Simulation summary

W (Im-3m), Hf migration by the vacancy mechanism, on W's site, paired with a vacancy of W by RPBE on r²SCAN geometries (remark: not checked against measurements) → Em (3D) 1.70 eV, highest transition-state energy among the impurity hops, referenced to the ground-state impurity–vacancy complex 1.04 eV, vacancy–solute binding energy, positive for attraction 0.11 eV
gaseous Rh(Me-amd), name: (N,N'-dimethylacetamidinato)rhodium by CCSD(T)//ωB97X-D3(BJ) (remark: not checked against measurements; a ground state's spin is unsure) → anion vertical electron detachment energy (VEDE) 0.65 eV
amorphous indium-zinc oxide (5:1 In:Zn), O atom (bonded to 4 In; 2.90 Å from the defect) at interstitial H (charge +1; as a hydroxyl; nearest metals Zn at 2.3 Å, In at 2.4 Å, In at 2.4 Å, In at 2.6 Å and In at 3.7 Å) by r2SCAN (remark: not checked against measurements; a learned potential made the glass; without the cell's charged background, about 0.2 eV higher per unit of positive charge; with the core hole its sign may differ) → initial-state chemical shift of the O 1s binding energy from its mean in the defect-free film -0.04 eV, initial-state chemical shift of the O 1s XPS binding energy from the same atom's defect-free value 0.19 eV
monoclinic ZrO2 (P2_1/c), (Ta_Zr–Y_Zr) defect complex, charge 0, atom: Y with 7 O at 2.16 to 2.33 Å, part of the defect by PBEsol ΔSCF on r²SCAN geometries (remark: such values missed their lab check, which had only other elements) → Y 3d BE shift referenced to the yttrium-on-zirconium defect with charge -1 0.24 eV
monoclinic HfO2(001) film on an amorphous SiO2 substrate, Si atom (bonded to 3 O at 1.62 to 1.66 Å and 1 Si at 2.36 Å; 1.6 Å from the defect's centre; 2.9 Å into the amorphous SiO2 from the interface) at an O vacancy (charge 0; 2.0 Å into the amorphous SiO2 from the interface) in a stack by r²SCAN ΔSCF on HSE06 geometries (remark: atoms' shifts narrowly missed their lab check; one small model of the interface; the frozen core made Si's shifts 12% too large in test molecules) → silicon 2p binding energy minus its average over the interior of the amorphous SiO2 lacking the defect -1.49 eV
*CHCHCHCC → *CHCHCC + *CH on the Al-terminated (10-11) facet of Ni2Al3 by rev-vdW-DF2 (remark: this method missed its lab check) → forward activation barrier from the adsorbed reactant 1.56 eV
Ni on Si's site near the interface of pseudomorphic Si0.75Ge0.25 on Si(001), 2.1 Å from the interface 1 plane, in Si0.75Ge0.25, coordinated to 4 Si by HSE06 (remark: one site in one model) → thermodynamic charge-state transition energy (-1/-2) from the top of the silicon valence band 1.05 eV, E_CBM(Si) − ε(-1/-2) 0.08 eV
unmodified platinum (111), ordered monolayer of the phosphonic acid C8H19O3P (R-PO(OH)2 → RPO3* + H2, R = octyl), packing density 4.28 molecules/nm², 2 per supercell by rev-vdW-DF2 → number of tail bonds in the gauche conformation 0 per cell, average number of bonds to the surface 3 per molecule, average length of the bonds between the molecule's oxygen and surface platinum 2.07 Å
(10-10) face of beta-Si3N4 carrying 4.5 NH2 and 4.5 NH groups per square nanometer, etch step (*N)SiF3 + HF(g) → *NH + SiF4(g) (HF breaking the last Si-N back bond; once the site has reacted with 2 HF; the site also has a dative bond to *NH2), 1.32 nm² surface cell by rev-vdW-DF2//r²SCAN+rVV10 (remark: not checked against measurements) → pre-reaction adsorption energy (negative = favorable) -0.80 eV, reaction energy ΔEr (free reactants → free products) -0.38 eV, ΔE (separated reactants → adsorbed products) -1.33 eV, desorption energy of the gas-phase product 0.96 eV
Nb (Im-3m), chlorine hopping between interstitial positions, p(HCl) = p(H2) = 1 bar, assuming a dilute solution and no compound formation by r²SCAN + harmonic transition-state theory (remark: not checked against measurements) → log₁₀ of the permeability Φ (atoms m⁻¹ s⁻¹) at 100 °C -19.3, log₁₀ of the permeability Φ (atoms m⁻¹ s⁻¹) at 400 °C -3.1, log₁₀ of the permeability Φ (atoms m⁻¹ s⁻¹) at 800 °C 4.5
NH2 on fluorinated r-GeO2(110) with terminal and bridging F densities of 5.6 and 5.6 nm⁻², non-dissociative adsorption, θ = 0.93 nm⁻² by ωB97M-V//r²SCAN+rVV10 (remark: not checked against measurements; depends on the slab's thickness) → Ead (negative values indicate attraction to the surface) -0.29 eV
SiO2(101) (α-cristobalite) with a trimethylsilyl (TMS) coverage of 2.4 nm⁻², bound through O, and an OH coverage of 2.4 nm⁻², etch step (*O)Si(CH3)3 + HF(g) + NH3(g) → (*O)SiF(CH3)2 + CH4(g) + NH3(g) (HF replacing CH3, with NH3 as the proton's relay), 1.63 nm² surface cell by r²SCAN+rVV10 (remark: a proton is already shared or passed in the adsorbed state) → zero-point correction to the joint adsorption energy of both molecules before they react 0.18 eV
amorphous InGaZnO_x (In/Ga/Zn molar ratio 1/4/1), O atom (bonded to 3 Ga; 3.71 Å from the defect) at an O vacancy holding one H (charge -1; as H on metal; the missing O was bonded to 2 Ga and 1 Zn; nearest metals Ga at 1.3 Å, Ga at 1.7 Å, Zn at 2.1 Å, Ga at 3.0 Å and Ga at 3.5 Å) by r2SCAN (remark: such values missed their lab check; a learned potential made the glass; metals trap two of the electrons, and in HSE06 such forms are almost never as stable as charge +1) → electric quadrupole coupling constant C_Q of the O-17 nucleus 5.20 MHz, electric-field-gradient (EFG) asymmetry η 0.44
MgZnO2:F (space group Pmc2₁) with F substituting 6.25% of O, [F_O] = 2.6×10²¹ cm⁻³, ordered alloy, periodic array of neutral dopants, site beside 2 Mg and 2 Zn, at the undoped r2SCAN lattice, site symmetry m, no spin-orbit coupling by LAK on r²SCAN geometries (remark: the same calculation in HSE06 missed its lab check; another form is close in energy, and other methods may prefer it) → Fermi energy referenced to the VBM 4.253 eV, increase in the optical gap ΔEg,opt 1.425 eV, electron Drude effective mass 0.604 m0, plasma energy Ep without background dielectric screening 2.46 eV
reaction cyclo[CH(O)CHCHCHCH]* → (Cp)* + O* on Rh(111) precovered with 9.9 O per nm², surface cell area 1.01 nm² by optB88-vdW//rev-vdW-DF2 (remark: the same calculation in rev-vdW-DF2 missed its lab check on clean surfaces' barriers; the layer rearranges into a higher form than its reference, and a lower one may exist; the search may have missed a lower arrangement of the layer) → activation energy of the reverse reaction from the separately adsorbed products 1.57 eV
reaction of adsorbed CH3OH with adsorbed O to give adsorbed CH3O and adsorbed OH on Ru(0001) pre-covered with 5.9 O atoms per nm², surface cell area 1.02 nm² by harmonic transition-state theory on optB88-vdW//rev-vdW-DF2 (remark: the same calculation in rev-vdW-DF2 missed its lab check on clean surfaces' barriers) → log₁₀(k1/s⁻¹), forward step, per site with θ = 1 for each adsorbed reactant, T = 200 °C 10.0, log₁₀(k1/s⁻¹), forward step, per site with θ = 1 for each adsorbed reactant, T = 300 °C 10.5, log₁₀(k1/s⁻¹), forward step, per site with θ = 1 for each adsorbed reactant, T = 400 °C 10.8, log10 of the site-normalized backward rate constant in s⁻¹ at unit coverages, 300 °C 12.7
amorphous InGaZnO_x (In/Ga/Zn molar ratio 1/1/2), O atom (neighbours Ga at 1.83 Å (which has 4 O), Ga at 1.85 Å (4 O), Zn at 2.14 Å (4 O); 3.19 Å from the defect) at an O vacancy (charge 0; the missing O was bonded to 1 In and 2 Zn; nearest metals Zn at 1.9 Å, Zn at 2.0 Å, Ga at 2.7 Å, In at 2.7 Å and Zn at 3.5 Å), broadening = 1 eV, energy calibrated to expt. ZnO peak by r²SCAN with a full core hole (remark: such values missed their lab check; a learned potential made the glass) → O K-edge absorption onset at a cross section of 0.25 Mb 532.17 eV, center of mass of the O K-edge XAS spectrum between 528 and 548 eV 538.54 eV, O K-edge XANES peak energy (peak 1 of 3) 534.6 eV, E_peak (O K-edge XAS, 2nd of 3 peaks) 539.2 eV, O K-edge XANES peak position (peak 3 of 3) 542.7 eV
amorphous InGaZnO_x (In/Ga/Zn molar ratio 2/3/1), Zn atom (neighbours O at 1.96, 2.06, 2.12 and 2.22 Å; H at 1.73 Å; nearest metal In at 2.87 Å; 1.73 Å from the defect) at an O vacancy with one H 2.3 Å away (charge 0; as H on metal; the missing O was bonded to 2 In and 1 Ga; the metals nearest to the vacant site are Ga at 1.6 Å, In at 1.9 Å, In at 3.3 Å, In at 3.4 Å and Ga at 3.6 Å) by r2SCAN (remark: not checked against measurements; a learned potential made the glass; the isotropic part lacks core polarization; this form is never the stable one in HSE06) → Fermi contact term a_iso for ⁶⁷Zn 8.5 MHz, ⁶⁷Zn hyperfine coupling Axx (smallest-magnitude principal value) 7.5 MHz, principal ⁶⁷Zn HFCC (middle in magnitude) 8.1 MHz, ⁶⁷Zn hyperfine coupling Azz (largest-magnitude principal value) 9.9 MHz
substitutional Na on the Ru site in amorphous Ru50Ti50, averaged over the different sites by PBEsol on r²SCAN geometries (remark: not checked against measurements; a learned potential made the glass; some hops end in hardly any well; only 1 site gave a value; sites were chosen for an easy hop of the host's atom) → activation barrier for a jump into an adjacent vacant Ru site 0.07 eV
Si dangling bond (backed by three N) with the Si replaced by Sb, near the interface of Si3N4 on the polar faces of GaN, 1.0 Å deep in a-Si3N4 on N-face GaN (000-1), interface 2 by HSE06 (remark: one site in one model) → net spin magnetic moment in charge state 0 0.00 μ_B, nearest-neighbor distance of the Sb atom, to N, charge state 0 2.081 Å, Q(Sb) from IAO analysis, charge state 0 1.26 e
added tungsten atom in amorphous SiO2 of normal density made by bond switching, for q = +1, averaged over cells with only the lowest-energy site of each counted by r2SCAN (remark: this method missed its lab check; the glass is a bond-switching model) → d_min(W–X), X = any neighbouring atom 1.75 Å
polar o-phase (Pca21) Hf0.5Zr0.5O2 (111) layer between two grounded Pt (111) contacts, 6 cation planes thick, ordered alloy, fcc Pt strained to fit the film, abrupt single-domain model, polarization counted from cubic fluorite, with Ta in place of all the outermost cations and 1/2 O added for each outermost cation at its top interface, polarized toward the top interface, planes counted from the interface that the polarization points away from by r²SCAN+rVV10 (remark: not checked against measurements; an electrode reconstructed) → average atoms-in-molecules (AIM) charge per cation in cation layer 1 2.63 e, average atoms-in-molecules (AIM) charge per cation in cation layer 2 2.67 e, average atoms-in-molecules (AIM) charge per cation in cation layer 3 2.67 e, average atoms-in-molecules (AIM) charge per cation in cation layer 4 2.67 e, average atoms-in-molecules (AIM) charge per cation in cation layer 5 2.67 e, average atoms-in-molecules (AIM) charge per cation in cation layer 6 2.86 e
Si3N4 on Si(111), N atom (bonded to 1 H at 1.01 Å and 2 Si at 1.76 to 1.77 Å; 2.4 Å from the defect's centre; 1.2 Å into the amorphous Si3N4 from the interface) at an N vacancy (charge -1; 2.2 Å into the amorphous Si3N4 from the interface) in a stack by HSE06 (remark: one small model of the interface) → ground-state IAO charge of N -0.99 e
hydroxylated β-Ga2O3(010), with 5.8 terminal OH and 5.8 bridging OH per nm², surface O atom (bonded to 2 H and Ga; 0.1 Å below the adsorbate-free surface's top heavy atom) beside intact adsorbed MoF6, coverage 0.73 per nm² by r²SCAN+rVV10 (remark: at best metastable, as a reacted form is lower; a bond of the surface opens) → smallest bond length d(O–H) 0.97 Å, longest O–H bond 0.98 Å, bond distance R(O–Ga) 2.12 Å
amorphous In-Ga-Zn oxide (In:Ga:Zn = 1:3:6), O atom (bonded to 1 In and 3 Zn; 2.95 Å from the defect) at interstitial H (charge -1; as a hydroxyl; nearest metals Zn at 2.6 Å, Zn at 2.6 Å, Zn at 2.6 Å, Ga at 2.6 Å and Zn at 2.8 Å) by r2SCAN (remark: not checked against measurements; a learned potential made the glass; it may ionize in a larger cell; metals trap two of the electrons, and in HSE06 such forms are almost never as stable as charge +1; includes a lasting rearrangement of the glass; without the cell's charged background, about 0.2 eV higher per unit of positive charge; with the core hole its sign may differ) → initial-state chemical shift of the O 1s binding energy from its mean in the defect-free film 0.62 eV, initial-state chemical shift of the O 1s XPS binding energy from the same atom's defect-free value 0.34 eV
HfO2 (Pca2_1), (C_O–H_i) defect complex, charge 0, spin 1/2, on the O site with 3 Hf at a mean 2.10 Å, about C1 symmetry, nucleus: O with 3 Hf at 2.04 to 2.19 Å, 2.62 Å from the atom with the most spin by HSE06 (remark: this charge is never the stable one; the electron may be partly the host's own) → ¹⁷O isotropic hyperfine coupling constant -21.4 MHz, axial component of the ¹⁷O hyperfine tensor, (A∥ − A_iso)/2 -9.02 MHz, ¹⁷O NQCC 1.52 MHz, EFG asymmetry (Vxx − Vyy)/Vzz 0.51, ∫(ρ↑ − ρ↓) dV over the atom's Voronoi cell 0.054 electrons, site-projected net spin of s character (PAW sphere) 0.003 electrons
monolayer MoTe2 with an adsorbed Fe_4 cluster, putative global minimum, unreacted with the surface by PBEsol (remark: the same calculation in r2SCAN+rVV10 missed its lab check; an atom lies within the surface; includes the cost of raising sunken adatoms to the surface; rests on an intact structure that is metastable against reacting with the surface; a cluster changed between flat and heaped in this method; the flat form isn't level) → average adatom–adatom binding energy per atom of the cluster, isolated-adatom reference (positive = attractive) -0.99 eV, energy cost of splitting off one atom as an isolated adatom -1.58 eV
Pt2Si (I4/mmm), freestanding [001]-oriented nanowire, 0.77 nm in diameter,, modeled as a periodic Pt12Si6 cell of 18 atoms by r2SCAN (remark: not checked against measurements; magnetic here, unlike the bulk, perhaps spuriously) → energy per atom relative to the bulk crystal at 0 K 0.966 eV per atom, surface excess energy based on nominal area at 0 K 1.93 J/m^2
reaction NH* → H* + N* on Al/Co-terminated CoAl(110) precovered with 6.6 Al(CH3) per nm², surface cell area 0.91 nm² by RPBE//rev-vdW-DF2 (remark: not checked against measurements; an adsorbed state may be short-lived) → reaction energy for separately adsorbed reactants and products 0.46 eV
a-InGaZnO4 model prepared by cooling at 270 K/ps, Ga atom (bonded to 5 O; 3.63 Å from the defect) at an O vacancy with one H 3.5 Å away (charge -1; as H on metal; the missing O was bonded to 1 In and 3 Zn; the metals nearest to the vacant site are In at 1.6 Å, In at 1.8 Å, Zn at 2.0 Å, Zn at 3.6 Å and In at 3.9 Å) by HSE06 on r²SCAN geometries (remark: such values missed their lab check; a learned potential made the glass; metals trap two of the electrons, and in HSE06 such forms are almost never as stable as charge +1; includes a lasting rearrangement of the glass) → ⁷¹Ga NMR quadrupolar coupling parameter C_Q 16.7 MHz
the aqueous equilibrium [CoI(H2O)5]⁺ + I⁻ ⇌ [CoI2(H2O)4] + H2O by PBE0-D3(BJ)/SMD//B3LYP-D4 with 12 explicit outer waters (remark: the same calculation in ωB97M-V/SMD missed its lab check; the method's mean absolute error on like measurements is 3.3 log units) → base-10 logarithm of the binding constant K at 25 °C -3.6
hydroxylated α-Al2O3(0001) with 15.3 bridging OH/nm², reaction O-H* + VOCl3 → O-VOCl2* + HCl (first ligand exchange), 1.37 nm² surface cell by HSE06-D3(BJ)//r²SCAN+rVV10 (remark: r2SCAN+rVV10 missed its lab check on barriers; a higher saddle may lie on the way; the path ends above the lowest product, and the step's own rise may be far lower; the saddle covers only a later part of the step) → ΔE‡_overall, largest rise from any state to a subsequent one, desorption step included 0.61 eV